compound & case & method & remark & result \\
\hline
the reaction SiH3SiH2SiH2* → SiH3SiH2* + SiH2* on Si-terminated HfSi(210) (axes b < c < a) & - & rev-vdW-DF2 & not checked against measurements; an adsorbate has partly split & ΔE of reaction with adsorbates at infinite separation -0.27 eV \\
reaction dmap* → CH3N(CH3)CH2C(CH3)O* + H* on Al-terminated NiAl(100) & dmap: 1-dimethylamino-2-propoxide & RPBE//rev-vdW-DF2 & not checked against measurements & ΔE of reaction with adsorbates at infinite separation -0.16 eV \\
NH₂/NH-terminated a-Si₃N₄ (4.3 NH₂ nm⁻², 4.3 NH nm⁻²) & etch step (*N)3Si(OH) + H2O(g) + H2O(g) → (*N)2Si(OH)2 + *NH + H2O(g) (H2O breaking the Si-N back bond, with a second H2O as the proton's relay), at the Si atom initially bonded to one O (1.65 Å) and three N (1.73, 1.78, 1.79 Å), 1.78 Å bond cleaved, 1.16 nm² surface cell & HSE06-D3(BJ)//r2SCAN+rVV10 & not checked against measurements; its edge-sharing tetrahedra may be unusually reactive; one patch of a glass that a learned potential made; one site of one small amorphous model; the surface is metastable, as it has a lower form & overall reaction energy (isolated reactants to isolated products) -0.09 eV; final-state energy relative to the separated reactants (products still adsorbed) -0.57 eV \\
otherwise clean Ge(001)-2×1 & reaction PH* → P* + H* (decomposition of an adsorbed fragment; the group's H moves to a surface Ge atom that is two bonds from its site) bridging the two atoms of one dimer (Ge and Ge), 2.56 nm² cell & rev-vdW-DF2//r2SCAN+rVV10 & not checked against measurements; other bonds change too; the surface rearranged as it relaxed & ΔrE 0.62 eV \\
amorphous Si₂N₂O with NH₂, OH and NH surface densities of 1.7, 3.4 and 3.4 nm⁻², respectively & etch step (*O)SiF3 + HCl(g) → *OH + SiClF3(g) (HCl breaking the last Si-O back bond; once the site has reacted with 2 HF; the site also has a dative bond to *NH2), at the Si that loses its 1.77 Å bond, starting from F at 1.64, 1.64, 1.67 Å, N at 1.75 Å and O at 1.77 Å, 1.18 nm² surface cell & r2SCAN+rVV10 & not checked against measurements; its edge-sharing tetrahedra may be unusually reactive; one patch of a glass that a learned potential made; one site of one small amorphous model; the by-product is still bonded; the reference surface relaxed to a lower form; the surface is metastable, as it has a lower form & final-state energy relative to the separated reactants (products still adsorbed) 0.38 eV \\
adsorbate-free Si(001)-(2 × 1) & reaction H2O(g) → OH* + H* (dissociative adsorption) at facing atoms of two dimer rows (bare Si and bare Si), cell area 2.36 nm² & rev-vdW-DF2//r2SCAN+rVV10 & not checked against measurements; a state with two lone dangling bonds may have a lower, spin-polarized form & relative energy of the product (non-interacting reactants taken as zero) -2.04 eV \\
the reaction NiCpN* → Ni(Cp)* + N* on Al-terminated Ni2Al3(10-11) & - & RPBE//rev-vdW-DF2 & this method puts whole depositions too far uphill & ΔE of reaction with adsorbates at infinite separation -1.88 eV \\
C₂H₄(ads) → CH₂CH(ads) + H(ads) on RuAl(110) with mixed Al/Ru termination & - & optB88-vdW//rev-vdW-DF2 & not checked against measurements & ΔE of reaction with adsorbates at infinite separation -0.14 eV \\
amorphous SiO2 with 4.1 OH per nm² & etch step (*O)3SiF + HCl(g) + NH3(g) → (*O)2SiClF + *OH + NH3(g) (HCl breaking the Si-O back bond, with NH3 as the proton's relay), at the Si that starts bonded to F at 1.58, O at 1.60, O at 1.61 and O at 1.63 Å, whose 1.63 Å bond breaks, 1.45 nm² cell & RPBE//r2SCAN+rVV10 & not checked against measurements; one patch of a glass that a learned potential made; one site of one small amorphous model; the reference surface relaxed to a lower form; the surface is metastable, as it has a lower form & overall reaction energy (isolated reactants to isolated products) -0.64 eV; reaction energy from separated reactants to separated products at the most favorable site found -0.76 eV; final-state energy relative to the separated reactants (products still adsorbed) -1.12 eV; energy required to desorb the volatile reaction product 0.48 eV \\
loss of adsorbed cyclo[CH₂CH₂CHCHCH₂CHCHCH] from adsorbed Ir(cyclo[CH₂CH₂CHCHCH₂CHCHCH])(MeCp), leaving adsorbed Ir(MeCp), on Ir(100) & - & RPBE//rev-vdW-DF2 & this method puts whole depositions too far uphill; an adsorbate's ring lies on the surface, and has nearly left its metal; close to its periodic image, so may depend on the cell's size & ΔE of reaction with adsorbates at infinite separation -1.74 eV \\
Ta(110) with 4.9 Cl per nm² on its terrace & etch step *TaCl2 + *Cl → TaCl3(g) (the Ta is an adatom, and takes Cl from the terrace), 1.23 nm² cell & rev-vdW-DF2//r2SCAN+rVV10 & not checked against measurements; the product is barely a minimum & E_rxn to the adsorbed product state 0.42 eV; energy of the desorbed gaseous product relative to its adsorbed state 4.43 eV \\
NiCl₂* + H* → NiCl* + HCl* on Ni/Si-terminated NiSi(111) with 2.6 H·nm⁻² preadsorbed & supercell area of 1.16 nm² & optB88-vdW//rev-vdW-DF2 & this method puts whole depositions too far uphill; the layer rearranges into a higher form than its reference, and a lower one may exist; it may split as it lands & ΔE of reaction with adsorbates at infinite separation 1.00 eV \\
CH₃CH(CH₃)OH(ads) → CH₃CH(CH₃)O(ads) + H(ads) on Ti₅Si₃(0001) with mixed Si/Ti termination & - & rev-vdW-DF2 & not checked against measurements; the program warned about an electronic state & ΔE of reaction with adsorbates at infinite separation -2.98 eV \\
the reaction Ti(CH3)Cl* → Ti(CH3)* + Cl* on Al-terminated Al3Ti(110) precovered with 5.7 Al(CH3) per nm² & 1.4 nm² cell & r2SCAN+rVV10//rev-vdW-DF2 & this method puts whole depositions too far uphill; an adsorbed state may be short-lived; the layer has a lower arrangement that the search missed; the search may have missed a lower arrangement of the layer & ΔE of reaction with adsorbates at infinite separation 0.40 eV \\
the reaction Al(CH3)* → Al* + CH3* on Al/Rh-terminated RhAl(110) precovered with 5.9 Al(CH3) per nm² & 1.01 nm² cell & RPBE//rev-vdW-DF2 & this method puts whole depositions too far uphill; the layer rearranges into a higher form than its reference, and a lower one may exist & ΔE of reaction with adsorbates at infinite separation 1.90 eV \\
the reaction N2H4* → 2 NH2* on Rh(111) precovered with 1.3 hfac per nm² & 1.57 nm² cell, hfac: hexafluoroacetylacetonate & rev-vdW-DF2 & not checked against measurements & ΔE of reaction with adsorbates at infinite separation -1.17 eV \\